DFT results

Calculations on a complex of fluorine replacing nitrogen and indium replacing gallium (FN–InGa) in wurtzite gallium(III) nitride (P6$_{3}$mc, no. 186) (charge +1, spin 1/2, about Cs symmetry, nucleus: F with 3 Ga at 2.06 to 2.10 Å, part of the defect, 2.56 Å from the atom with the most spin) with DD-PBE0 on HSE06 geometries (remark: this charge is never the stable one) yield a ¹⁹F isotropic hfc constant of 1566 MHz, an anisotropic ¹⁹F hyperfine constant b (A∥ = a + 2b) of 109 MHz and a spin-up minus spin-down electron count in the atom's Voronoi cell of 0.139 electrons. Calculations on a complex of fluorine replacing oxygen and yttrium replacing hafnium (FO–YHf) in zircon-type hafnium orthosilicate (charge +1, spin 1/2, about Cs symmetry, nucleus: F with 1 Si at 1.66 Å, 1 Y at 2.30 Å and 1 Hf at 2.51 Å, part of the defect, 4.33 Å from the atom with the most spin) with PBEsol on HSE06 geometries (remark: in a test radical the isotropic part was over 25% off the all-electron value) yield a ¹⁹F isotropic hfc constant of -0.80 MHz and an anisotropic ¹⁹F hyperfine constant b (A∥ = a + 2b) of 0.41 MHz. Calculations on a complex of fluorine replacing oxygen and hafnium replacing germanium (FO–HfGe) in α-quartz germanium oxide (charge 0, spin 1/2, about C1 symmetry, nucleus: F with 1 Hf at 1.97 Å, part of the defect, 2.41 Å from the atom with the most spin) with PBEsol on HSE06 geometries (remark: this charge is never the stable one; in a test radical the isotropic part was over 25% off the all-electron value) yield a ¹⁹F isotropic hfc constant of 378 MHz and an anisotropic ¹⁹F hyperfine constant b (A∥ = a + 2b) of 156 MHz. Calculations on Ga on Si's site next to interstitial F in 4H-SiC (P63mc) (4H polytype, charge -1, spin 1/2, on the hexagonal site of Si, about C1 symmetry, nucleus: F with 2 Si at 1.79 to 1.97 Å and 1 Ga at 1.95 Å, part of the defect, 2.25 Å from the atom with the most spin) with r²SCAN on HSE06 geometries (remark: this charge is never the stable one; in a test radical the isotropic part was over 25% off the all-electron value) yield a ¹⁹F isotropic hfc constant of 198 MHz and an anisotropic ¹⁹F hyperfine constant b (A∥ = a + 2b) of 110 MHz. Calculations on F on O's site next to a vacancy of O in hexagonal La2O3 (P-3m1) (charge -2, spin 3/2, on the O site with 6 La at a mean 2.73 Å and the O site with 4 La at a mean 2.39 Å, about Cs symmetry, nucleus: F with 6 La at 2.64 to 2.96 Å and 1 O at 2.97 Å, part of the defect, 2.91 Å from the atom with the most spin) with PBEsol on HSE06 geometries (remark: the ground state is unsure; in a test radical the isotropic part was over 25% off the all-electron value) yield a ¹⁹F isotropic hfc constant of 15.3 MHz and an anisotropic ¹⁹F hyperfine constant b (A∥ = a + 2b) of 2.20 MHz. Calculations on F on O's site next to Zr on Hf's site in monoclinic HfO2 (P21/c) (charge 0, spin 1/2, on the O site with 3 Hf at a mean 2.08 Å, about C1 symmetry, nucleus: F with 2 Hf at 2.10 to 2.25 Å and 1 Zr at 2.22 Å, part of the defect, 2.22 Å from the atom with the most spin) with PBEsol on HSE06 geometries (remark: in a test radical the isotropic part was over 25% off the all-electron value) yield a ¹⁹F isotropic hfc constant of 6.99 MHz and an anisotropic ¹⁹F hyperfine constant b (A∥ = a + 2b) of 20.9 MHz. With DD-PBE0 on HSE06 geometries, we obtain for a complex of fluorine replacing oxygen and hafnium replacing silicon (FO–HfSi) in alpha-quartz silicon dioxide (charge 0, spin 1/2, about C1 symmetry, nucleus: F with 1 Hf at 1.99 Å and 1 Si at 2.18 Å, part of the defect, 2.18 Å from the atom with the most spin) (remark: this charge is never the stable one) a ¹⁹F isotropic hfc constant of 575 MHz, an anisotropic ¹⁹F hyperfine constant b (A∥ = a + 2b) of 203 MHz and a spin-up minus spin-down electron count in the atom's Voronoi cell of 0.129 electrons. Calculations on a complex of fluorine replacing oxygen and germanium replacing zirconium (FO–GeZr) in monoclinic zirconium oxide (charge 0, spin 1/2, on the O site with 3 Zr at a mean 2.09 Å, about C1 symmetry, nucleus: F with 2 Zr at 2.10 to 2.22 Å, part of the defect, 2.48 Å from the atom with the most spin) with r²SCAN on HSE06 geometries (remark: this charge is never the stable one; in a test radical the isotropic part was over 25% off the all-electron value) yield a ¹⁹F isotropic hfc constant of 309 MHz and an anisotropic ¹⁹F hyperfine constant b (A∥ = a + 2b) of 43.7 MHz.